Computed values

Within DFT-r2SCAN, YAM (Y$_4$Al$_2$O$_9$) is found to have an E above hull of 20 meV per atom, an atomisation energy per atom of 6.98 eV/atom and a D$_{calc}$ of 4.51 g/cm³. When Y4Al2O9 (P21/c) is measured, the density is 4.497 g/cm³ (ceramic, 99.5% dense, spark plasma sintered at 1800 C, Archimedes).
Within r2SCAN+rVV10 with HSE06 band edges, the $\mathrm{N_{Se}}$ defect in HgCd$_3$Se$_4$ (space group P-43m) (in the growth that favours it most) (remark: further charges may be stable) is found to have a formation energy with the Fermi level at midgap of 3.93 eV.
Within r2SCAN with HSE06 band edges, the $\mathrm{V_{O}}$ defect in Sr$_2$Hf$_3$O$_8$ (space group C2/m) (site 4i at 0.4 0 0.54, in the growth that favours it most) (remark: further charges may be stable) is found to have a formation energy with the Fermi level at midgap of -0.39 eV.
Within r2SCAN with HSE06 band edges, Cl on O's site in Ag2Mo2O7 (space group P-1) (site 2i at 0.17 0.05 0.67) is found to have a zero-phonon line (ZPL) for hole capture at q = 0 of 2.19 eV, an E$_{rel}$ (h⁺ capture at q = 0) of 0.68 eV, a mean phonon energy E$_{ph}$ for capture of a hole by the 0 charge state of 63 meV, a lower bound to the Huang-Rhys S factor for hole capture at a centre in charge state 0 of 10.9, a classical nonradiative hole-trapping barrier (defect charge 0 before capture) of 0.84 eV and a photoluminescence peak energy for radiative recombination of a valence-band hole with the defect in charge state 0 of 1.51 eV.
The (001) surface of NpI3 (space group Cmcm) (ending in I over NpI, I and I, from the bulk band edges) was studied in r2SCAN+rVV10, where its EA equals 4.35 eV.
Within r2SCAN with HSE06 band edges, the $\mathrm{V_{O}}$ defect in SrY$_2$O$_4$ (space group Pnma) (site 4c at 0.49 0.25 0.28) (remark: further charges may be stable) is found to have a number of unpaired electrons (q = +2) of 0.00, a number of unpaired electrons (q = +1) of 1 and a number of unpaired electrons (q = 0) of 0.00.
Within DFT-r2SCAN, the Cu$_6$Zn$_3$Sn$_3$Se$_4$S$_8$(20-1) surface (space group Cm) (terminated by Zn$_3$Sn$_3$S$_6$ over Cu$_6$Se$_4$S$_2$) is found to have a work function φ of 5.32 eV.
The $\mathrm{P_{Si}}$ defect in Zn$_2$GeSiN$_4$ (space group P2$_1$) was studied in r2SCAN with HSE06 band edges, where its (0/+1) CTL above the VBM equals 4.12 eV and its (0/+1) CTL below the CBM equals 0.04 eV.
Within DD-RSH-CAM, the $\mathrm{Li_{Sr}}$ defect in Sr$_3$O(CO$_4$) (space group I4/mcm) (site 8h at 0.18 0.68 0) is found to have a (−1/+1) CTL above the VBM of 2.45 eV and a (−1/+1) CTL below the CBM of 5.92 eV.
Within DFT-r2SCAN, diffusion of the $\mathrm{Mg_{Zn}}$-$\mathrm{V_{Zn}}$ complex in wurtzite ZnO (2- charge state) (remark: this method missed its lab check) is found to have a migration energy barrier E$_m$ within the (0 0 1) plane of 1.00 eV.
the La$_6$SbP$_2$Te$_3$(001) surface (space group C2/m) (terminated by half a layer of Sb over La) was studied in r2SCAN+rVV10, where its isotropic part of the surface stress tensor (positive for tension) equals 0.8 N/m.
A random alloy of Mg0.75Zn0.25SiN2 (space group Pna21) was studied in DFT-r2SCAN, where its formation energy per atom equals -1.27 eV/atom.
Within r2SCAN with HSE06 band edges, the $\mathrm{V_{Sr}}$ defect in Sr$_5$Ge$_2$N$_6$ (space group C2/c) (site 8f at 0.16 0.41 0.72) (remark: further charges may be stable) is found to have a 0–0 transition energy for electron capture starting from charge state -1 of 1.71 eV, a Franck–Condon shift for electron capture at charge -1 of 0.59 eV, a mean phonon energy of the q → q − 1 electron-capture transition with q = -1 of 49 meV, a lower-bound estimate of the Huang–Rhys parameter S for electron trapping in charge state -1 of 12.1, a classical activation energy for non-radiative electron capture by a centre of charge -1 of 0.54 eV and a peak emission energy E$_{em}$ for electron capture at charge -1 (if radiative) of 1.12 eV.
The $\mathrm{Sr_{Ti}}$ defect in Sr$_2$TiO(PO$_4$)$_2$ (space group Cc) was studied in DFT-HSE06, where its (−2/−1) CTL above the VBM equals 1.40 eV and its (−2/−1) CTL below the CBM equals 3.13 eV.
Within DFT-HSE06, the $\mathrm{N_{O}}$-$\mathrm{F_{O}}$ associate in corundum (Al$_2$O$_3$) (remark: F_O–N_O(+4) may not be converged; the host may rearrange around F_O–N_O(+4); N_O(+4) may not be converged) is found to have a pairing energy (Fermi level at the valence band maximum, > 0 is attractive) of -1.16 eV.
Within r2SCAN+rVV10 with HSE06 band edges, the $\mathrm{Sb_{Sn}}$ defect in 2H-SnS$_2$ (space group P-3m1) is found to have a (0/+1) CTL above the VBM of 1.45 eV, a (0/+1) CTL below the CBM of 0.87 eV, a (−1/0) CTL above the VBM of 1.82 eV and a (−1/0) CTL below the CBM of 0.50 eV.
the SrNi$_2$Ge$_2$(101) surface (space group I4/mmm) (terminated by Ge over Ni) was studied in DFT-r2SCAN, where its E$_{surf}$ equals 1.04 J m⁻².
Within DFT-r2SCAN, a single tin impurity atom in Co$_2$Si (space group Pnma) (remark: it replaces Si) is found to have an enthalpy of dissolution per solute atom at saturation of 1.60 eV and a ΔV on adding the solute of 9.6 Å³ per solute atom.
The $\mathrm{Mg_{Ag}}$ defect in AgMg$_2$InS$_4$ (space group I-42m) (in the growth that favours it most) was studied in r2SCAN with HSE06 band edges (remark: further charges may be stable), where its formation energy E$_f$ of the defect with charge +1 for a Fermi level at the top of the valence band equals -1.32 eV and its formation energy E$_f$ of the defect with charge -1 for a Fermi level at the top of the valence band equals 4.81 eV.
Within DFT-HSE06, Cu vacancy in Cu2ZnSiS4 (space group Pc) (site 2a at 0 0.15 0) is found to have a (−1/0) CTL above the VBM of 0.17 eV and a (−1/0) CTL below the CBM of 2.88 eV.
Within r2SCAN with HSE06 band edges, the $\mathrm{H_{i}}$ defect in ZnWO$_3$F$_2$ (space group Cmcm) (in the growth that favours it most) is found to have a formation energy E$_f$ of the defect with charge +1 for a Fermi level at the top of the valence band of -2.86 eV, a formation energy E$_f$ of the defect with charge 0 for a Fermi level at the top of the valence band of 1.22 eV and a formation energy E$_f$ of the defect with charge -1 for a Fermi level at the top of the valence band of 6.20 eV.
The (0001) surface of Ba3MgNb2O9 (space group P-3m1) (ending in half a plane of Mg over BaO3) was studied in DFT-r2SCAN, where its E$_{surf}$ equals 1.23 J m⁻².
Within DFT-r2SCAN, the GdRh$_3$B$_2$(0001) surface (space group P6/mmm) (terminated by half a layer of Rh over GdB$_2$) is found to have a mean surface excess energy per unit area of 2.09 J m⁻² and a tensile surface stress averaged over both faces and all in-plane directions of 1.4 N/m.
Within r2SCAN with HSE06 band edges, the $\mathrm{H_{i}}$ defect in Y$_3$CuSiS$_7$ (space group P6$_3$) (in the growth that favours it most) (remark: further charges may be stable) is found to have a formation energy E$_f$ of the defect with charge +1 for a Fermi level at the top of the valence band of 0.56 eV and a formation energy E$_f$ of the defect with charge -1 for a Fermi level at the top of the valence band of 3.50 eV.